DD-RSH-CAM+SOC predicts that Al2O3 (C2/m) has a calculated E<sub>gap</sub> of 8.74 eV. As measured, Al2O3 (phase not stated) has a band gap of 9.0 eV (bulk).
r²SCAN predicts that hexagonal rubidium sodium sulfide (RbNaS) (P-6m2) has an electron band mass of 0.32 m0.